Within HSE06, the (110) surface of LiCa2C3H (space group P4/mbm) (ending in Li2H2 over Ca, from the bulk band edges) is found to have a VBM depth below vacuum of 2.43 eV. the AgInAl4Se8(001) surface (space group C2) (outermost layer AgAlSe2, subsurface AlSe, from the bulk band edges) was studied in HSE06, where its VBM depth below vacuum equals 7.15 eV. the YBi(AsO4)2(100) surface (space group I-4m2) (outermost layer 2 O, subsurface YBiAs2O4, from the bulk band edges) was studied in HSE06, where its VBM depth below vacuum equals 7.90 eV. The (11-20) surface of In2TeO6 (space group P321) (ending in 2 In over 2 O, from the bulk band edges) was studied in HSE06, where its VBM depth below vacuum equals 8.21 eV. Within r2SCAN, the GaNbO4(001) surface (space group C2/m) (outermost layer 2 O, subsurface Ga, from the bulk band edges) is found to have a VBM depth below vacuum of 7.50 eV. Within HSE06, the (010) surface of Cu(OH)F (space group P21/c) (ending in CuF over OH, from the bulk band edges) is found to have a VBM depth below vacuum of 7.65 eV. Within HSE06, the Dy2CdS4(110) surface (space group Fd-3m) (outermost layer half a plane of Dy, subsurface S, from the bulk band edges) (remark: 4f levels left out) is found to have a VBM depth below vacuum of 5.93 eV. the Hf(SeO3)2(011) surface (space group P21/c) (outermost layer O, subsurface Se and O, from the bulk band edges) was studied in r2SCAN, where its VBM depth below vacuum equals 8.28 eV.